DFT results

## GeSiC₃ (#44), at 2.5 GPa
r2SCAN results
near-Fermi-level density of states (DOS, window half-width ≈ 0.2 eV): 0.066 states/eV per atom

## rock salt tantalum monocarbide, +1.6% (001) biaxial strain
PBEsol results
near-Fermi-level density of states (DOS, window half-width ≈ 0.2 eV): 0.315 states/eV per atom
average vF: 9.533 10⁵ m/s
average in-plane stress (σxx + σyy)/2 (tensile > 0): 13.04 GPa

## CoRu₂Sb (#225), +3% (111) biaxial strain
v2-sregTM results
near-Fermi-level density of states (DOS, window half-width ≈ 0.2 eV): 0.704 states/eV per atom
average vF: 2.877 10⁵ m/s
DOS spin polarization near EF: 55.93 %
highest spin magnetic moment among all atomic sites: 1.762 μB

## LaCuP (#194), in the LaPdP lattice
HSE06 results
near-Fermi-level density of states (DOS, window half-width ≈ 0.2 eV): 0.625 states/eV per atom

## Mo₂GaC MAX phase (#194), -2.4% [0001] uniaxial strain
MS0 results
near-Fermi-level density of states (DOS, window half-width ≈ 0.2 eV): 0.519 states/eV per atom
ΔE vs. the undeformed cell: 1.462 meV/atom
tension-positive uniaxial stress: -3.991 GPa

## Hf₄Zr₂FeAs₂ (#38), -2% [010] uniaxial strain
HSE12 results
near-Fermi-level density of states (DOS, window half-width ≈ 0.2 eV): 0.418 states/eV per atom
ΔE vs. the undeformed cell: 4.804 meV/atom
tension-positive uniaxial stress: -4.160 GPa

## C40 WAl₂
HSE06 results
near-Fermi-level density of states (DOS, window half-width ≈ 0.2 eV): 0.551 states/eV per atom

## Sr₄Ni₃P (#25)
r2SCAN results
near-Fermi-level density of states (DOS, window half-width ≈ 0.2 eV): 0.507 states/eV per atom
GH: 19.77 GPa
polycrystalline Young's modulus (Hill): 49.98 GPa
ν (Hill average): 0.264
polycrystalline longitudinal sound velocity: 3.709 km s⁻¹
polycrystalline shear wave velocity: 2.100 km s⁻¹

## Ru₂PtAl₃ (#123)
WC results
near-Fermi-level density of states (DOS, window half-width ≈ 0.2 eV): 0.483 states/eV per atom

## Mg₄Ag₃ (#139)
PBEsol results
near-Fermi-level density of states (DOS, window half-width ≈ 0.2 eV): 0.274 states/eV per atom

## BaMgIn₃ (#119), at 3 GPa
PBEsol results
near-Fermi-level density of states (DOS, window half-width ≈ 0.2 eV): 0.303 states/eV per atom

## SrAu₂Ga₂ (#129), at 1 GPa
HSE06 results
near-Fermi-level density of states (DOS, window half-width ≈ 0.2 eV): 0.372 states/eV per atom

## Nb₃Pd₂ (#139)
LDA results
near-Fermi-level density of states (DOS, window half-width ≈ 0.2 eV): 0.767 states/eV per atom

## TaAu₆Sb (#123)
HSE06 results
near-Fermi-level density of states (DOS, window half-width ≈ 0.2 eV): 0.590 states/eV per atom
elastic tensor component C11: 128.5 GPa
elastic tensor component C12: 139.9 GPa
elastic tensor component C13: 129.0 GPa
elastic tensor component C33: 130.3 GPa
elastic tensor component C44: 7.79 GPa

## monoclinic BaBiO3 (C2/m), +1.8% shear strain between [010] and [100]
BLYP results
near-Fermi-level density of states (DOS, window half-width ≈ 0.2 eV): 0.151 states/eV per atom
ΔE vs. the undeformed cell: 0.696 meV/atom
shear stress: 0.635 GPa

## V3C (Pmmn)
r2SCAN results
near-Fermi-level density of states (DOS, window half-width ≈ 0.2 eV): 0.553 states/eV per atom